| Compound | Case | Functional | Remark | Result |
|---|---|---|---|---|
| isolated slab with 6 metal-atom layers built from bulk P42/nmc HfO₂ in the (101) orientation | indexed to 3.6 Å × 3.6 Å × 5.2 Å, 2 H₂O adsorbed on either face, 2 Al for Hf with 1 O vacancy per 45 Å² of cell area, dopants mid-slab | r²SCAN on r²SCAN+rVV10 geometries | not checked against measurements; sensitive to the arrangement of H; its sign can depend on which middle layer the dopants took | change on doping in the vacuum-level step (face with the higher vacuum level before doping minus face with the lower vacuum level before doping) -0.97 eV |
| a free-standing (101) film of 6 cation layers cut from tetragonal (P42/nmc) ZrO2 | indexed on a 3.6 × 3.6 × 5.2 Å cell, with 2 H2O taken up on each face, doped with 2 N for O and 1 O vacancy per 45 Å² cell, dopants in the outermost cation layer | r²SCAN on r²SCAN+rVV10 geometries | not checked against measurements; sensitive to the arrangement of H | change on doping in the vacuum-level step (face near the dopants minus far face) -0.29 eV |